Relaxed structures from a DFT study of these cases:
- an O vacancy with added H near the interface of amorphous HfO2 on amorphous Al2O3
- an O vacancy near the interface of amorphous HfO2 on amorphous Al2O3

They can include metastable forms and reference structures, such as a clean host or a free molecule. Learned potentials proposed many of the starting structures, and made any amorphous part.

A periodic cell (Al52HHf40O157, charge +3), relaxed in r2SCAN:
250
Lattice="11 0 0 0 11 0 0 0 23.3476" pbc="T T T"
Al 7.656 5.726 0.001
Al 3.476 7.239 0.029
O 0.721 4.579 0.153
Hf 10.924 6.601 0.306
O 2.303 0.247 0.441
Hf 1.157 9.544 0.38
Hf 4.805 2.253 0.514
O 9.687 3.036 0.548
O 3.786 5.569 0.616
O 6.831 7.214 0.604
Hf 8.171 1.778 0.809
Hf 4.444 10.047 1.121
O 9.705 8.041 1.185
Hf 7.87 8.904 1.158
O 8.482 10.899 1.384
O 1.294 7.757 1.484
O 4.292 7.906 1.476
O 0.986 2.016 1.621
O 7.442 5.012 1.631
Hf 5.377 5.83 1.937
O 4.314 1.044 1.997
O 5.059 3.731 1.982
O 6.186 9.796 2.009
O 10.182 5.611 2.054
Hf 0.025 3.782 2.172
O 0.54 10.098 2.221
O 6.956 1.728 2.504
Hf 2.296 0.815 2.743
O 3.121 9.919 2.674
O 1.681 4.384 2.974
Hf 10.671 8.365 3.02
O 8.429 9.091 3.181
Hf 2.856 7.96 3.253
Hf 8.455 5.29 3.387
O 3.887 6.261 3.379
O 6.599 6.508 3.529
Hf 7.37 10.931 3.454
O 9.548 3.483 3.552
Hf 5.343 2.65 3.731
O 1.131 7.202 3.945
O 3.487 1.898 4.097
O 9.466 7.013 4.107
O 7.092 3.934 4.346
O 9.056 0.572 4.393
O 1.319 0.848 4.456
Hf 2.617 5.002 4.547
O 4.556 4.282 4.615
Hf 7.595 7.972 4.762
O 10.804 9.148 4.904
O 6.484 9.76 4.857
O 6.564 1.478 5.042
Hf 8.478 2.48 5.069
O 3.332 8.364 5.112
Hf 10.816 0.063 5.453
Hf 5.866 5.586 5.543
O 1.916 3.447 5.588
O 7.923 5.977 5.567
Hf 10.809 7.168 5.945
O 5.901 7.562 5.936
O 4.274 0.222 5.987
Hf 2.701 1.563 6.093
O 10.377 2.015 6.131
O 10.297 5.076 6.061
O 1.587 5.975 6.096
Hf 4.764 9.282 6.102
O 8.681 8.538 6.288
O 4.448 2.728 6.739
O 4.141 5.657 6.844
O 1.49 10.967 6.809
O 8.291 3.188 6.891
Hf 0.822 4.142 7.147
Hf 5.738 1.183 7.202
O 7.841 0.805 7.336
O 6.543 4.955 7.346
Hf 8.632 5.165 7.345
O 1.077 8.204 7.258
O 10.002 10.587 7.412
Hf 2.745 6.997 7.578
Hf 8.022 9.815 7.583
O 5.99 10.12 7.706
O 1.745 2.411 7.848
O 9.883 6.879 7.808
O 3.773 8.812 7.86
Hf 9.546 1.74 8.005
Hf 4.94 4.105 8.151
Hf 0.767 9.91 8.346
O 10.152 3.8 8.488
O 1.929 5.194 8.465
O 3.965 0.806 8.555
O 6.097 2.498 8.77
O 0.092 0.821 9.345
O 8.328 5.638 9.343
O 8.506 9.209 9.384
Hf 4.308 10.07 9.499
O 3.769 3.244 9.611
O 3.066 6.99 9.57
Hf 2.254 1.674 9.684
O 2.152 10.411 9.749
Hf 9.509 7.277 9.82
O 8.862 1.973 9.875
O 0.266 8.455 9.945
O 4.997 5.386 10.013
O 5.791 8.612 10.035
Hf 9.108 3.974 10.347
Hf 2.853 4.968 10.309
O 5.943 0.11 10.405
O 1.484 3.558 10.564
Hf 5.524 2.104 10.749
O 7.2 3.764 10.893
Hf 4.561 7.334 10.916
O 10.24 5.769 11.037
Hf 7.308 9.653 11.054
Hf 10.195 0.936 11.22
O 3.672 1.276 11.213
O 3.527 9.043 11.299
O 8.448 7.859 11.504
Hf 1.436 9.009 11.531
Al 6.059 4.872 11.576
O 1.194 1.379 11.722
O 8.363 0.199 11.781
O 10.155 2.948 11.833
O 3.094 6.148 11.977
O 6.119 6.59 11.988
O 4.723 3.774 12.113
O 10.903 10.13 12.105
Al 0.915 3.204 12.172
O 6.497 1.804 12.566
Al 2.723 1.142 12.732
Al 10.667 6.145 12.702
O 0.95 7.429 12.835
Al 7.455 7.29 12.898
O 6.824 9.061 12.979
O 0.691 4.761 13.116
Al 8.102 1.267 13.275
O 2.032 10.369 13.309
O 2.225 2.854 13.418
O 6.681 4.657 13.441
O 4.2 0.452 13.596
O 9.881 0.88 13.59
O 8.976 6.138 13.556
Al 2.562 6.61 13.605
Al 5.029 4.18 13.834
Al 0.288 10.718 13.888
Al 5.629 1.302 13.983
O 3.491 8.104 14.109
O 8.599 2.828 14.215
Al 8.206 4.534 14.194
O 4.263 5.667 14.315
Al 3.523 9.939 14.344
O 7.059 0.365 14.536
Al 1.469 4.093 14.654
O 6.672 7.246 14.705
Al 6.764 9.596 14.672
Al 10.179 2.115 14.927
O 5.246 2.756 14.947
O 0.812 1.193 14.988
Al 4.84 7.216 14.97
O 1.889 5.855 15.137
O 10.745 9.586 15.182
O 10.74 3.832 15.377
O 5.126 9.521 15.399
O 8.184 9.025 15.63
Al 8.206 7.138 15.717
O 3.03 10.882 15.805
O 8.198 5.237 15.896
O 2.264 3.254 16.007
Al 2.175 1.414 16.079
O 9.975 6.974 16.211
O 9.6 1.074 16.259
Al 9.306 10.293 16.296
Al 10.283 5.151 16.521
Al 0.063 8.39 16.472
Al 5.697 2.562 16.666
O 4.263 7.075 16.692
Al 2.368 6.21 16.853
O 7.457 2.723 17.003
Al 4.358 10.489 16.975
O 5.175 1.032 17.238
O 1.622 7.871 17.202
O 5.694 4.267 17.313
Al 7.559 4.465 17.385
Al 8.523 1.494 17.535
O 0.8 5.37 17.455
O 7.28 7.324 17.463
H 7.622 8.237 17.517
O 10.326 9.615 17.621
O 7.97 10.834 17.624
O 2.469 1.743 17.816
Al 2.035 3.541 17.761
Al 5.4 7.678 17.877
O 9.518 4.41 17.977
O 3.16 4.953 18.044
O 5.461 9.411 18.042
O 2.943 10.168 18.21
Al 4.807 4.938 18.645
Al 2.078 8.746 18.688
Al 6.863 10.195 18.8
O 9.109 1.988 19.1
O 0.863 3.538 19.073
O 7.535 5.095 19.083
Al 0.005 5.141 19.197
O 5.307 6.558 19.206
Al 10.652 10.375 19.218
Al 2.673 0.615 19.269
Al 7.954 6.854 19.426
O 9.693 6.829 19.52
O 7.582 8.734 19.533
O 0.822 0.634 19.557
Al 8.781 3.772 19.599
O 0.639 9.007 19.693
O 3.018 7.975 19.953
O 6.67 0.387 20.108
O 1.01 6.318 20.113
O 2.675 2.111 20.304
Al 0.904 2.273 20.258
O 5.059 4.313 20.317
O 9.382 10.687 20.38
Al 8.232 1.226 20.515
Al 10.906 7.638 20.516
O 10.092 4.281 20.648
O 3.699 10.736 20.591
O 7.705 2.96 20.736
Al 2.565 6.447 20.921
Al 5.623 6.028 21.039
O 7.194 6.904 21.085
Al 3.646 3.222 21.16
Al 3.879 8.995 21.161
Al 5.261 0.295 21.307
O 2.744 4.723 21.265
Al 7.139 8.649 21.263
O 5.582 9.368 21.428
O 5.048 2.154 21.505
Al 6.338 3.399 21.631
O 4.286 6.99 21.73
O 0.424 2.432 21.956
O 10.927 8.183 22.215
Al 9.415 10.525 22.151
O 8.47 1.005 22.271
Al 10.323 3.92 22.421
O 6.318 5.008 22.369
O 8.228 9.262 22.478
O 1.929 6.593 22.645
O 9.34 5.545 22.794
O 3.123 9 22.853
O 10.94 10.931 22.889
O 3.169 3.062 23.016
O 5.247 0.301 23.099
Al 2.474 4.747 23.069
Al 0.971 1.387 23.307
O 6.678 2.719 23.284

A periodic cell (Al52HHf40O157, charge +3), relaxed in r2SCAN:
250
Lattice="11 0 0 0 11 0 0 0 23.3476" pbc="T T T"
Al 3.471 7.236 0.03
O 0.708 4.577 0.152
Hf 10.914 6.603 0.293
O 2.297 0.252 0.436
Hf 1.157 9.544 0.374
Hf 4.792 2.243 0.509
O 9.676 3.029 0.544
O 3.771 5.567 0.628
O 6.822 7.214 0.61
Hf 8.157 1.773 0.806
Hf 4.446 10.041 1.123
O 9.698 8.041 1.182
Hf 7.862 8.901 1.153
O 8.466 10.897 1.408
O 1.281 7.761 1.487
O 4.287 7.899 1.483
O 0.977 2.013 1.618
O 7.435 5.014 1.627
Hf 5.373 5.828 1.931
O 4.31 1.035 1.999
O 5.049 3.727 1.987
O 6.178 9.782 2.034
O 10.173 5.61 2.05
Hf 0.016 3.781 2.16
O 0.536 10.102 2.217
O 6.961 1.728 2.523
Hf 2.291 0.813 2.733
O 3.111 9.915 2.667
O 1.675 4.379 2.963
Hf 10.671 8.366 3.009
Hf 2.855 7.959 3.248
O 8.43 9.083 3.183
Hf 8.453 5.29 3.377
O 3.889 6.26 3.387
O 9.541 3.481 3.545
O 6.597 6.508 3.531
Hf 7.374 10.926 3.453
Hf 5.342 2.652 3.729
O 1.131 7.196 3.947
O 3.487 1.894 4.096
O 9.471 7.009 4.104
O 7.086 3.937 4.345
O 9.056 0.574 4.4
O 1.316 0.854 4.45
Hf 2.61 5.001 4.531
O 4.549 4.279 4.626
Hf 7.603 7.964 4.761
O 10.814 9.152 4.895
O 6.524 9.77 4.906
O 6.56 1.486 5.057
Hf 8.472 2.483 5.061
O 3.341 8.377 5.104
Hf 10.818 0.066 5.444
Hf 5.864 5.585 5.541
O 1.915 3.447 5.582
O 7.923 5.972 5.565
Hf 10.812 7.168 5.927
O 5.904 7.562 5.939
O 4.277 0.224 5.996
O 10.297 5.069 6.047
Hf 2.702 1.569 6.082
O 10.38 2.018 6.135
O 1.593 5.973 6.093
Hf 4.77 9.282 6.105
O 8.711 8.515 6.283
O 4.448 2.732 6.754
O 1.495 10.976 6.803
O 8.29 3.184 6.889
O 4.148 5.661 6.866
Hf 0.82 4.144 7.137
Hf 5.739 1.187 7.203
O 7.839 0.807 7.35
O 6.549 4.953 7.344
Hf 8.636 5.162 7.338
O 1.076 8.209 7.251
O 10.003 10.588 7.407
Hf 8.019 9.811 7.547
Hf 2.743 6.996 7.578
O 5.986 10.122 7.721
O 1.753 2.417 7.847
O 9.904 6.858 7.8
O 3.767 8.816 7.856
Hf 9.543 1.744 7.998
Hf 4.95 4.11 8.158
Hf 0.773 9.915 8.333
O 10.151 3.802 8.48
O 1.906 5.209 8.466
O 3.975 0.811 8.573
O 6.1 2.497 8.786
O 0.098 0.825 9.343
O 8.332 5.64 9.342
O 8.491 9.185 9.342
Hf 4.313 10.062 9.494
O 3.764 3.258 9.616
O 3.076 6.99 9.573
Hf 2.264 1.679 9.676
Hf 9.529 7.279 9.79
O 2.157 10.416 9.751
O 8.89 1.99 9.889
O 0.264 8.489 9.941
O 5.004 5.385 10.029
O 5.785 8.591 10.025
Hf 9.128 3.994 10.347
Hf 2.836 4.974 10.296
O 5.945 0.097 10.425
O 1.465 3.559 10.557
Hf 5.533 2.098 10.755
O 7.222 3.766 10.898
Hf 4.562 7.322 10.938
O 10.315 5.776 10.969
Hf 7.308 9.605 11.019
Hf 10.214 0.96 11.208
O 3.673 1.293 11.222
O 3.533 9.04 11.3
O 8.467 7.851 11.48
Hf 1.443 9.043 11.522
Al 6.078 4.878 11.568
O 8.406 0.137 11.744
O 1.191 1.393 11.724
O 10.132 2.977 11.897
O 3.111 6.122 11.98
O 6.144 6.596 12.003
O 4.772 3.749 12.131
O 10.902 10.158 12.127
Al 0.915 3.219 12.174
O 6.542 1.77 12.574
Al 10.711 6.156 12.639
Al 2.724 1.154 12.737
O 0.977 7.447 12.802
Al 7.5 7.295 12.909
O 6.87 9.063 12.977
O 0.731 4.788 13.097
Al 8.083 1.093 13.228
O 2.037 10.377 13.31
O 2.216 2.855 13.421
O 6.72 4.658 13.445
O 9.03 6.105 13.428
O 4.198 0.469 13.605
O 9.859 0.943 13.609
Al 2.574 6.616 13.597
Al 5.065 4.193 13.839
Al 0.285 10.707 13.893
Al 5.636 1.297 13.991
O 3.498 8.104 14.096
Al 8.248 4.668 14.178
O 4.299 5.676 14.316
Al 3.529 9.939 14.347
O 8.491 2.837 14.402
O 7.064 0.334 14.543
Al 1.483 4.116 14.648
O 6.7 7.289 14.742
Al 6.763 9.541 14.691
O 5.281 2.765 14.946
O 0.838 1.163 14.998
Al 10.275 2.091 14.974
Al 4.843 7.232 14.992
O 1.91 5.863 15.128
H 7.987 2.718 15.249
O 10.71 9.608 15.186
O 10.723 3.84 15.329
O 5.116 9.511 15.379
O 8.152 9.068 15.712
O 3.04 10.867 15.816
O 8.25 5.254 15.872
O 2.241 3.244 16
Al 8.11 7.245 15.986
Al 2.203 1.402 16.096
O 9.597 1.119 16.28
O 9.939 7.019 16.252
Al 9.269 10.325 16.353
Al 10.24 5.183 16.508
Al 0.041 8.419 16.489
Al 5.678 2.582 16.683
O 4.262 7.077 16.701
O 7.477 2.796 16.879
Al 2.368 6.229 16.855
Al 4.375 10.461 16.989
O 5.188 1.028 17.208
O 1.609 7.886 17.204
O 5.672 4.254 17.36
Al 7.518 4.615 17.416
O 0.783 5.367 17.419
Al 8.499 1.558 17.544
O 7.204 7.012 17.54
O 10.337 9.664 17.63
O 7.967 10.904 17.629
O 2.486 1.755 17.822
Al 2.01 3.552 17.753
Al 5.497 7.611 17.864
O 9.481 4.464 17.981
O 3.133 4.952 18.038
O 5.488 9.37 18.013
O 2.955 10.175 18.225
Al 4.764 4.935 18.677
Al 2.081 8.752 18.696
Al 6.893 10.152 18.766
O 9.055 2.033 19.105
O 0.828 3.54 19.05
O 7.499 5.035 19.178
Al 10.969 5.157 19.179
O 5.22 6.552 19.242
Al 10.659 10.391 19.23
Al 2.678 0.623 19.283
Al 7.933 6.871 19.336
O 9.684 6.809 19.502
O 7.621 8.741 19.53
O 0.825 0.651 19.558
Al 8.748 3.792 19.64
O 0.627 9.01 19.691
O 2.989 7.99 19.985
O 6.667 0.37 20.084
O 1.004 6.316 20.098
O 2.669 2.127 20.305
Al 0.899 2.294 20.256
O 5.041 4.289 20.336
O 9.389 10.72 20.383
Al 8.212 1.221 20.526
Al 10.889 7.632 20.498
O 3.698 10.741 20.607
O 10.096 4.281 20.652
O 7.73 2.948 20.82
Al 2.553 6.452 20.922
Al 5.62 6.037 21.027
O 7.186 6.904 21.047
Al 3.644 3.226 21.168
Al 7.147 8.639 21.241
Al 3.883 8.992 21.169
Al 5.275 0.282 21.304
O 2.729 4.725 21.268
O 5.588 9.362 21.43
O 5.044 2.144 21.523
Al 6.327 3.404 21.644
O 4.279 6.991 21.743
O 0.414 2.43 21.955
Al 9.409 10.513 22.148
O 10.916 8.179 22.204
O 8.433 0.969 22.29
Al 10.31 3.918 22.416
O 6.303 5.018 22.373
O 8.228 9.247 22.477
O 1.918 6.596 22.651
O 9.331 5.545 22.795
O 3.123 9.003 22.866
O 10.931 10.927 22.891
O 3.159 3.065 23.02
O 5.258 0.29 23.106
Al 2.462 4.749 23.07
Al 0.961 1.386 23.302
O 6.661 2.729 23.309
Al 7.645 5.73 23.34

A periodic cell (Al52Hf40O157, charge +2), relaxed in r2SCAN:
249
Lattice="11 0 0 0 11 0 0 0 23.3476" pbc="T T T"
Al 3.481 7.232 0.022
O 0.713 4.574 0.155
Hf 10.918 6.599 0.293
O 2.298 0.246 0.434
Hf 1.156 9.539 0.375
Hf 4.805 2.248 0.5
O 9.678 3.031 0.546
O 3.781 5.563 0.623
O 6.821 7.204 0.61
Hf 8.161 1.771 0.788
Hf 7.863 8.896 1.143
Hf 4.445 10.044 1.106
O 9.701 8.036 1.181
O 8.474 10.895 1.392
O 1.282 7.756 1.491
O 4.29 7.899 1.476
O 0.98 2.009 1.618
O 7.443 5.01 1.623
Hf 5.38 5.827 1.93
O 4.309 1.038 1.986
O 5.061 3.727 1.983
O 6.184 9.786 1.999
O 10.181 5.609 2.056
Hf 0.02 3.778 2.163
O 0.536 10.094 2.22
O 6.954 1.723 2.498
Hf 2.299 0.813 2.734
O 3.115 9.915 2.657
O 1.679 4.371 2.97
Hf 10.669 8.358 3.012
Hf 2.857 7.957 3.242
O 8.432 9.081 3.174
Hf 8.457 5.289 3.379
O 3.887 6.258 3.378
Hf 7.379 10.926 3.438
O 6.601 6.5 3.53
O 9.55 3.482 3.553
Hf 5.353 2.65 3.726
O 1.136 7.193 3.949
O 3.497 1.895 4.093
O 9.471 7.01 4.108
O 7.096 3.93 4.345
O 9.062 0.564 4.392
O 1.329 0.843 4.453
Hf 2.622 4.995 4.535
O 4.561 4.281 4.619
Hf 7.598 7.97 4.758
O 6.47 9.751 4.826
O 10.813 9.14 4.903
O 6.575 1.475 5.042
Hf 8.485 2.473 5.067
O 3.343 8.385 5.092
Hf 10.826 0.057 5.451
Hf 5.877 5.579 5.549
O 1.928 3.445 5.589
O 7.934 5.973 5.565
Hf 10.843 7.166 5.937
O 5.903 7.556 5.931
O 4.286 0.227 5.994
Hf 2.713 1.564 6.09
O 10.386 2.007 6.124
O 10.325 5.082 6.065
O 1.619 5.975 6.097
Hf 4.777 9.285 6.091
O 8.667 8.559 6.283
O 4.467 2.732 6.754
O 1.505 10.969 6.805
O 8.312 3.192 6.885
O 4.167 5.653 6.867
Hf 5.75 1.185 7.215
Hf 0.847 4.146 7.157
O 7.857 0.811 7.346
Hf 8.656 5.171 7.343
O 1.101 8.204 7.258
O 6.57 4.958 7.351
O 10.021 10.586 7.412
Hf 2.771 6.995 7.589
Hf 8.04 9.821 7.6
O 6.009 10.116 7.699
O 1.766 2.41 7.85
O 9.892 6.897 7.795
O 3.792 8.812 7.854
Hf 9.568 1.742 8.005
Hf 4.976 4.106 8.171
Hf 0.788 9.912 8.351
O 10.174 3.8 8.482
O 1.932 5.206 8.48
O 3.999 0.804 8.567
O 6.124 2.498 8.784
O 0.109 0.819 9.346
O 8.352 5.64 9.341
O 8.53 9.215 9.396
Hf 4.332 10.059 9.504
O 3.791 3.244 9.613
O 3.117 6.982 9.57
Hf 2.276 1.672 9.691
O 2.178 10.417 9.743
Hf 9.538 7.279 9.819
O 8.884 1.981 9.873
O 0.294 8.463 9.941
O 5.029 5.381 10.034
O 5.816 8.604 10.041
Hf 2.88 4.969 10.318
O 5.96 0.099 10.417
Hf 9.133 3.979 10.351
O 1.514 3.55 10.563
Hf 5.539 2.097 10.766
O 7.231 3.767 10.915
Hf 4.597 7.326 10.941
O 10.313 5.766 10.985
Hf 7.333 9.637 11.076
Hf 10.209 0.938 11.228
O 3.688 1.277 11.222
O 3.545 9.037 11.294
O 8.489 7.852 11.508
Hf 1.451 9.008 11.547
Al 6.093 4.866 11.618
O 1.214 1.373 11.717
O 8.372 0.206 11.778
O 10.186 2.954 11.826
O 3.115 6.149 11.978
O 6.164 6.593 12.007
O 4.738 3.77 12.123
O 10.913 10.131 12.104
Al 0.944 3.199 12.172
O 6.495 1.796 12.578
Al 2.734 1.141 12.743
Al 10.687 6.122 12.669
O 0.964 7.423 12.819
Al 7.519 7.264 12.936
O 6.876 9.044 12.998
O 0.73 4.76 13.1
Al 8.107 1.267 13.281
O 2.037 10.363 13.316
O 2.24 2.846 13.423
O 9.002 6.053 13.445
O 6.681 4.652 13.468
O 4.203 0.455 13.605
O 9.898 0.893 13.573
Al 2.58 6.604 13.61
Al 5.033 4.168 13.852
Al 0.287 10.719 13.903
Al 5.637 1.293 14.008
O 3.509 8.1 14.104
O 8.602 2.826 14.199
Al 8.227 4.541 14.2
O 4.266 5.662 14.31
Al 3.533 9.937 14.359
O 7.074 0.358 14.536
Al 1.466 4.103 14.662
Al 6.771 9.583 14.692
O 6.689 7.257 14.752
Al 10.183 2.131 14.918
O 0.816 1.196 14.991
O 5.254 2.752 14.964
Al 4.848 7.201 14.988
O 1.893 5.863 15.132
O 10.717 9.6 15.182
O 10.736 3.846 15.365
O 5.122 9.545 15.385
O 8.148 9.061 15.705
O 3.027 10.879 15.817
O 8.252 5.229 15.886
O 2.262 3.256 16.005
Al 8.104 7.224 15.974
Al 2.177 1.414 16.088
O 9.589 1.115 16.252
O 9.931 7.015 16.255
Al 9.267 10.331 16.334
Al 10.221 5.174 16.511
Al 0.031 8.415 16.484
Al 5.703 2.585 16.693
O 4.262 7.078 16.697
Al 2.349 6.227 16.856
Al 4.371 10.476 16.983
O 7.448 2.812 17.057
O 5.172 1.04 17.23
O 1.602 7.887 17.202
O 5.636 4.297 17.312
Al 7.485 4.611 17.414
O 0.774 5.373 17.427
Al 8.525 1.568 17.534
O 7.202 7.018 17.536
O 10.332 9.665 17.622
O 7.975 10.91 17.629
O 2.447 1.756 17.823
Al 1.995 3.561 17.752
Al 5.498 7.618 17.853
O 9.503 4.472 18.014
O 5.478 9.375 18.01
O 3.114 4.966 18.053
O 2.949 10.175 18.224
Al 4.755 4.948 18.656
Al 2.076 8.753 18.69
Al 6.89 10.156 18.746
O 9.128 1.998 19.111
O 0.835 3.551 19.07
O 7.495 5.043 19.177
Al 10.955 5.156 19.18
O 5.217 6.56 19.236
Al 10.651 10.388 19.219
Al 2.668 0.624 19.275
Al 7.927 6.87 19.328
O 9.676 6.821 19.514
O 7.605 8.741 19.518
O 0.821 0.638 19.571
Al 8.75 3.772 19.608
O 0.623 9.008 19.686
O 2.979 7.987 19.983
O 6.672 0.352 20.087
O 0.989 6.31 20.117
O 2.66 2.118 20.309
Al 0.886 2.286 20.252
O 5.032 4.29 20.318
O 9.387 10.687 20.385
Al 8.226 1.204 20.5
Al 10.885 7.637 20.5
O 3.697 10.737 20.601
O 10.074 4.27 20.66
O 7.7 2.92 20.754
Al 2.548 6.447 20.918
Al 5.623 6.037 21.009
O 7.185 6.912 21.048
Al 3.639 3.224 21.156
Al 7.144 8.648 21.228
Al 3.88 8.991 21.16
Al 5.274 0.281 21.293
O 2.728 4.723 21.271
O 5.582 9.358 21.442
O 5.038 2.144 21.511
Al 6.325 3.4 21.608
O 4.279 6.984 21.735
O 0.417 2.428 21.959
Al 9.413 10.509 22.146
O 10.924 8.184 22.21
O 8.453 0.979 22.272
O 6.313 5.01 22.35
Al 10.314 3.915 22.414
O 8.224 9.247 22.472
O 1.923 6.593 22.655
O 9.335 5.546 22.8
O 3.122 8.999 22.861
O 10.932 10.925 22.896
O 3.164 3.062 23.02
O 5.26 0.299 23.096
Al 2.468 4.746 23.069
Al 0.966 1.382 23.301
O 6.673 2.73 23.28
Al 7.645 5.723 23.33
